DFT results

orthorhombic PdGe₂O₆ in Pbcn was studied in HSE06 hybrid DFT, where its calculated Eg (direct) equals 2.82 eV, its calculated SOC-corrected band gap equals 2.74 eV, its calculated density equals 6.76 g/cm3 and its formation energy with respect to competing phases equals 96 meV/atom.